When one N2 molecule in standard-density a-SiO2 network prepared by the bond-switch technique (at the top of the barrier for crossing a ring of 8 Si and 8 O at one periodic cell's bottleneck, centred 2.03 Å from the nearest atom of the undisturbed structure, closest gas–glass contact N–O 2.52 Å) is calculated with r2SCAN+rVV10 (remark: the glass is a bond-switching model; the top is approximate, as no saddle converged), the Bader charge of the molecule is -0.02 e, the bond length in the molecule is 1.112 Å, the largest displacement of an atom of the glass is 0.54 Å and the strain energy of the glass is 0.53 eV.